crystal & method & remark & thermochemical reaction threshold ΔE(0 K) [eV] \\
\hline
dissociative electron attachment to gas-phase PbH$_{4}$ yielding PbH$_{3}$⁻ + H & r2SCAN-D4//ωB97X-D3(BJ) & not checked against measurements & 0.57 \\
capture of a free electron by vapor-phase Si$_{3}$H$_{8}$ with dissociation to Si$_{2}$H$_{5}$⁻ + SiH$_{3}$ & B2GP-PLYP-D3(BJ)//ωB97X-D3(BJ) & not checked against measurements & 1.48 \\
gas-phase ion-pair formation e⁻ + Hf(NMe2)3(OEt) → Hf(NMe2)3⁺ + OEt⁻ + e⁻ & PBE0-D3(BJ)//ωB97X-D3(BJ) & not checked against measurements & 8.82 \\
gas-phase dissociative electron attachment e⁻ + TiCpBr3 → TiCpBr2⁻ + Br & PBE0-D3(BJ)//ωB97X-D3(BJ) & not checked against measurements & 1.28 \\